[PW6B95-D3(BJ)//ωB97X-D3(BJ)] gas-phase conversion of RuOF4 to RuO(SiCl3)F3 via silylation by SiHCl3 with release of HF (remark: not checked against measurements): 298 K activation enthalpy for the singlet channel measured from the separated-reactant asymptote = 132.9 kJ mol⁻¹
[DD-r2SCAN + one-dimensional multiphonon theory with HSE06 coupling] ZnGaInO4 (P2/m, #10), aluminum-oxygen pair (Al_Ga–O_i), no cation disorder, net spin moment 1 μB in charge state -1 and 0 μB in charge state -2, charge state -2 being a metastable configuration (remark: one charge is never the lowest (negative U); the pair isn't bound at some charges; one vibration describes it poorly; from an extrapolated curve; other routes probably dominate; such values missed their lab check badly, and real capture can be far faster): direct NMP hole capture cross section, 300 K, charge state -2 = 1.1e-22 cm²
[harmonic transition-state theory on rev-vdW-DF2] CHC* → C2* + H* step on the (101) face of Al/Cu-terminated θ-CuAl2 (remark: this method missed its lab check on barriers; the surface itself rearranges): log₁₀ of the forward rate constant k_f (s⁻¹) at 200 °C = -0.6, log₁₀ of the forward rate constant k_f (s⁻¹) at 300 °C = 1.8, log₁₀ of the forward rate constant k_f (s⁻¹) at 400 °C = 3.5, base-10 logarithm of the per-site reverse rate constant in s⁻¹ at 300 °C and unit coverages = 5.0
[r2SCAN+rVV10] bulk Fe (Im-3m), etch reaction Fe(s) + 2 HCl(g) + PMe3(g) → FeCl2(PMe3)(g) + H2(g): overall reaction energy, normalized per atom removed = -0.92 eV
[r2SCAN ΔSCF on r2SCAN+rVV10 geometries] bare Mo(110) surface, C atom (bonded to H and 2 C, and to Mo of the surface; C-C 1.46 to 1.47 Å, C-surface Mo 2.45 Å) of intact adsorbed (benzene)(1,3-cyclohexadiene)ruthenium, 0.89 nm⁻² coverage (remark: its lab check passed, but had no case like this; partly dissociated, with a bond stretched by over 18%): C 1s core-level binding energy relative to E_F (calibrated against one experimental peak) = 284.42 eV
[optB88-vdW on rev-vdW-DF2 geometries] bare α-Al2O3(0001), ordered monolayer of the phosphonic acid C7H9O3P (R-PO(OH)2 → RPO3H* + H*, R = benzyl, H* on a surface anion), 3.41 molecules per nm², 2 per cell (remark: not checked against measurements; protons moved, so the layer isn't quite the equation's product; includes a rearrangement of the surface): SAM formation energy per molecule vs the unfunctionalized surface and gas-phase precursor (negative if exothermic) = -4.35 eV
[ωB97M-V//ωB97X-D3(BJ)] the reactant complex of the gas-phase oxidative addition IrCp + HI → IrHCpI, triplet (remark: not checked against measurements; strong spin-orbit coupling is left out): ΔH_298 with respect to the isolated reactants = -122.0 kJ mol⁻¹
[r2SCAN] wurtzite GaN co-doped with Li (4.17% of cation sites) and P (4.17% of cation sites), unstressed, one Ga44Li2P2N48 SQS, uniform polarity inversion across the flat-layer hexagonal state (remark: not checked against measurements): ferroelectric switching barrier = 461.6 meV per formula unit, end-point energy difference of the switching path (final minus initial) at fixed dopant arrangement = 2.4 meV per formula unit, spontaneous polarisation along c, taken as half the switched charge = 134.8 μC cm⁻²
[G0W0@ωB97X-D3(BJ)//ωB97X-D3(BJ)] gaseous ZnMe2(py), name: dimethyl(pyridine)zinc (remark: not checked against measurements): E_B of occupied level 14 (numbered from the HOMO, degenerate levels grouped) = 15.2 eV, E_B of occupied level 15 (numbered from the HOMO, degenerate levels grouped) = 15.5 eV, E_B of occupied level 16 (numbered from the HOMO, degenerate levels grouped) = 15.5 eV, E_B of occupied level 17 (numbered from the HOMO, degenerate levels grouped) = 16.7 eV, E_B of occupied level 18 (numbered from the HOMO, degenerate levels grouped) = 16.8 eV, E_B of occupied level 19 (numbered from the HOMO, degenerate levels grouped) = 18.3 eV
[harmonic transition-state theory on RPBE//rev-vdW-DF2] elementary step CH3NCH* + O* → CH3NC* + OH* on Ni(111): log₁₀(k_1/s⁻¹), forward step, per site with θ = 1 for each adsorbed reactant, T = 200 °C = 1.8, log₁₀(k_1/s⁻¹), forward step, per site with θ = 1 for each adsorbed reactant, T = 300 °C = 4.0, log₁₀(k_1/s⁻¹), forward step, per site with θ = 1 for each adsorbed reactant, T = 400 °C = 5.5, base-10 logarithm of the per-site reverse rate constant in s⁻¹ at 300 °C and unit coverages = -0.2
[PBEsol] Ti substituting for Ni at the coincidence interface of NiAl(110) with N-terminated wurtzite AlN(000-1), one solute atom per 0.93 nm², matched at 8:11 surface cells, rotated by 12.4°, AlN strained by 3.7% and -2.7% (remark: the same calculation in r2SCAN missed its lab check; an idealized interface, with no sites tried inside the AlN; the conductor would break within itself first): change in Griffith work of interfacial separation per solute atom (Rice-Wang, negative if embrittling), solute on the NiAl fracture surface = -0.53 eV
[HSE06 on r2SCAN geometries] amorphous Ga-Zn mixed oxide with a molar Ga-to-Zn ratio of 5:1, O atom (of a hydroxyl; neighbours Ga at 1.89 Å (which has 4 O), Ga at 1.90 Å (4 O); H at 0.991 Å; 0.99 Å from the defect) at interstitial H (charge +1; as a hydroxyl; nearest metals Ga at 2.4 Å, Ga at 2.5 Å, Ga at 2.7 Å, Ga at 3.1 Å and Ga at 3.4 Å) (remark: such values missed their lab check; a learned potential made the glass; includes a lasting rearrangement of the glass): ¹⁷O C_Q = 7.21 MHz, quadrupole asymmetry parameter η = 0.46
[ωB97M-V//ωB97X-D3(BJ)] reactant complex of the gas-phase protolysis Rh(Me-amd)(CO)2 + N2H4 → Rh(NH2NH)(CO)2 + HMe-amd, singlet; HMe-amd: N,N'-dimethylacetamidine, Me-amd: N,N'-dimethylacetamidinate (remark: not checked against measurements): ΔH_298 with respect to the isolated reactants = -22.9 kJ mol⁻¹
[rev-vdW-DF2] clean cobalt (0001) surface, ordered monolayer of the phosphonic acid C6H6F9O3P (R-PO(OH)2 → RPO3H* + ½ H2, R = 1H,1H,2H,2H-perfluorohexyl), coverage 3.81 molecules nm⁻², 2 per surface cell (remark: not checked against measurements): SAM formation energy per molecule vs the unfunctionalized surface and gas-phase precursor (negative if exothermic) = -2.13 eV, monolayer formation energy per unit area from the uncoated surface and the gas (negative if favourable) = -8.1 eV/nm², Φ_bare = 5.23 eV
[DD-RSH-CAM] ordered Mg0.5Zn0.5Se (P-4m2, #115), rhodium substituting for magnesium (Rh_Mg), ordered phase of the alloy (remark: less sure for a partly filled d or f shell; a charge may not be stable): (2+/+) charge transition level above the VBM = 0.16 eV, (2+/+) charge transition level below the CBM = 3.60 eV
[ωB97M-V/SMD//B3LYP-D4] second transition state in the aqueous cleavage of the Si-Si bond of Si(SiH3)F2-SiH3 (a cluster model of silicon) by HF2⁻, 2 further explicit waters, etchant at 1 mol/L, associative path; at this point: Si-Si breaks: Wiberg bond order (WBO) of the silicon–silicon bond to the leaving group = 0.21, IAO partial charge of the central Si = 1.58 e, IAO charge q(Si) of the leaving atom = -0.22 e
[a mean-field microkinetic model on optB88-vdW//rev-vdW-DF2 (worse than guessing on published processes)] thermal AB-cycle ALD of CoSi (A = Co(CO)3(NO), B = SiH4) on Co/Si-terminated CoSi(100), doses: 10 Pa for 2 s then 100 Pa for 10 s, with 5 s purges (remark: this model missed its lab check; growth from the precursor alone may be false; the model has no sink for the precursor's carbon, so any that stays limits growth; saturation is unsure, as dense layers rebuild the surface; self-limited growth, off the film's composition, with solid SiO2 favoured; the precursor alone deposits more if its residues can form a compound): net Co deposition per ALD cycle at 300 °C = 1.4 atoms/nm², net Si deposition per ALD cycle at 300 °C = 2.8 atoms/nm²
[r2SCAN] amorphous In-Zn oxide (In:Zn = 2:1), O atom (bonded to 2 In and 2 Zn; 2.98 Å from the defect) at interstitial H (charge -1; as a hydroxyl; nearest metals Zn at 2.4 Å, In at 2.6 Å, In at 2.7 Å, Zn at 2.8 Å and In at 2.9 Å) (remark: not checked against measurements; a learned potential made the glass; it may ionize in a larger cell; metals trap two of the electrons, and in HSE06 such forms are almost never as stable as charge +1; includes a lasting rearrangement of the glass; without the cell's charged background, about 0.2 eV higher per unit of positive charge; with the core hole its sign may differ): O 1s binding energy shift without final-state effects, relative to the O average in the defect-free film = 0.38 eV, initial-state contribution to the O 1s binding energy shift, referenced to the same atom with no defect present = 0.24 eV
[G0W0@ωB97X-D3(BJ)//ωB97X-D3(BJ)] gaseous Si(OEt), name: ethoxosilicon (remark: not checked against measurements): E_B of occupied level 1 (numbered from the HOMO, degenerate levels grouped) = 6.8 eV, E_B of occupied level 2 (numbered from the HOMO, degenerate levels grouped) = 10.7 eV, E_B of occupied level 3 (numbered from the HOMO, degenerate levels grouped) = 11.4 eV, E_B of occupied level 4 (numbered from the HOMO, degenerate levels grouped) = 11.7 eV, E_B of occupied level 5 (numbered from the HOMO, degenerate levels grouped) = 12.4 eV, E_B of occupied level 6 (numbered from the HOMO, degenerate levels grouped) = 12.7 eV
[r2SCAN] 4H-SiC (P63mc), C on Si's site next to Ti on Si's site, 4H polytype, charge -1, C1 symmetry: average C–C bond length over 2 bonds to the defect C in a 96-site supercell with one k-point = 1.630 Å, total magnetic moment (spin contribution) = 1 μ_B
[r2SCAN+rVV10] CoCl2(10-14) with a single CoCl2 unit added, reaction Co(CH3CN)* + CH3CN(g) → Co(CH3CN)2* at the added Co atom (originally bonded to 4 Cl), 1.49 nm² supercell (remark: not checked against measurements): ΔE_uptake of the ligand = -0.73 eV
[r2SCAN ΔSCF on r2SCAN+rVV10 geometries] bare Si(100), with buckled dimers (p(2×2)), Cl atom (bonded to Mo) of intact adsorbed MoO2Cl2, coverage 0.85 per nm² (remark: not checked against measurements; at best metastable, as a reacted form is lower; less sure, as electrons probably drifted into a level that the hole pulls down): Cl 2p3/2 BE shift (reference: Cl attached to Mo in MoO2Cl2 vapor) = -2.54 eV, final-state relaxation contribution to the Cl 2p3/2 chemical shift from chlorine bonded to molybdenum in the free MoO2Cl2 molecule = -2.16 eV
[HSE06] interstitial hydrogen near the interface between amorphous Al2O3 and bixbyite In2O3(001), 0.9 Å into the bixbyite In2O3 from interface 1, bonded to 1 O at charge +1, bonded to 1 Al + 1 In at charge -1 (remark: one site in one model; shallow levels aren't counted; includes a wider rearrangement of the stack; its depth differs with its charge): lowest-energy charge state throughout the gap of In2O3 (bixbyite) = 1 e
[ωB97M-V/SMD//B3LYP-D4] Y(OH)2(H2O)–OY(OH)2(H2O) + H2O (aqueous Y–O cleavage, Y2O3 cluster model), hydrolysis in pure H₂O, 3 explicit waters in addition to the reactants (remark: this method missed its lab check; includes the metal's uptake of water; the metal may hold too few waters; forms with a further bridge, which can be much lower, were left out): ΔG(separated reactants → reactant complex) at 25 °C = -73.3 kJ mol⁻¹, Gibbs free energy of activation for Y–O bond cleavage at 25 °C relative to the separated reactants = -36.6 kJ mol⁻¹, relative free energy of the product complex (PC) at 25 °C, with the sum of the isolated reactants set to zero = -45.7 kJ mol⁻¹
[r2SCAN+rVV10//rev-vdW-DF2] the reaction AlI3* → AlI2* + I* on Al/Ir-terminated IrAl(110) precovered with 7.8 Cl per nm², 1.02 nm² cell (remark: the same calculation in rev-vdW-DF2 missed its lab check on clean surfaces' barriers; the barrier may be too high, as the path starts above the reactants' lowest state; any barrier to entering the layer is left out; the saddle is mainly another motion than the bond's breaking): energy of the activated complex relative to the reactant in the gas phase = -0.54 eV
[r2SCAN+rVV10] CF4 on the hydroxylated (001) facet of monoclinic-phase HfO2 bearing 7.6 bridging OH nm⁻², molecular adsorbate, areal density 0.95 nm⁻²: energy cost of deforming the surface to its adsorbed geometry = 0.00 eV, molecular deformation energy on adsorption = 0.01 eV, adsorbate-slab interaction energy, excluding deformation energies = -0.33 eV, dispersion component of the adsorption energy from the nonlocal correlation functional = -0.20 eV, ΔZPVE upon adsorption = 0.01 eV, highest harmonic vibrational frequency of the adsorbate = 1263 cm-1
[binary-encounter-Bethe (BEB) theory on G0W0 levels//ωB97X-D3(BJ)] gaseous CoS2, name: cobalt disulfide (remark: not checked against measurements; a ground state's spin is unsure): electron-impact ionization rate constant (Maxwellian EEDF, T_e = 2 eV) = 4.5e-16 m³/s, electron-impact ionization rate constant (Maxwellian EEDF, T_e = 3 eV) = 3.4e-15 m³/s, electron-impact ionization rate constant (Maxwellian EEDF, T_e = 5 eV) = 2e-14 m³/s, electron-impact ionization rate constant (Maxwellian EEDF, T_e = 10 eV) = 8.9e-14 m³/s
[HSE06] rutile GeO2 (P42/mnm, #136), bismuth substituting for germanium (Bi_Ge) (remark: spin-orbit coupling matters here, and is left out; a charge may not be stable; the host's gap may be too narrow; this method missed its lab check): (+/0) charge transition level above the VBM = 2.80 eV, (+/0) charge transition level below the CBM = 0.97 eV, (0/−) charge transition level above the VBM = 2.96 eV, (0/−) charge transition level below the CBM = 0.82 eV
[r2SCAN] Rh (Fm-3m), F-O pair (F off-centre on a vacant Rh site and interstitial O), 108-site supercell, 3.93 Å apart, sharing 1 host neighbour, F beside 1 Rh, O beside 4 Rh: nearest O–Rh separation = 1.91 Å
[r2SCAN] interstitial O in amorphous In-Zn oxide (In:Zn = 5:1), charge -2, as an oxide ion, with O bonded to Zn at 1.91 Å, Zn at 1.92 Å, In at 2.04 Å (remark: a learned potential made the glass; in a larger cell the conduction band may take its electrons): highest harmonic wavenumber of the defect with the host atoms frozen = 604 cm-1, Bader effective charge of that O = -1.25 e
[r2SCAN] beta-Si3N4, carbon-vacancy pair (C_Si–V_N), on N bonded to 3 Si at 1.73 Å on average, magnetization 1 μB per cell at charge +2 and 0 μB per cell at charge +1 (remark: one charge is never the lowest (negative U); one charge would lose its carrier to a band; such energies were too low in their lab check): E_em^vert (e⁻ capture, initial q = +2) = 3.52 eV, vertical photoionisation energy for hole release from charge state +2 = 1.47 eV
[PBEsol] TiSi2 (Fddd, #70), randomly distributed substitutional F on Si sites, defect-to-lattice-site ratio 6.2:100, corresponding to 9% of the silicon positions (remark: many defects may have changed form on relaxing): D_calc = 4.07 g/cc, ΔV/V_0 vs. the defect-free crystal with equal site count (uncertainty ≥ 0.5 percentage points) = 0.9 %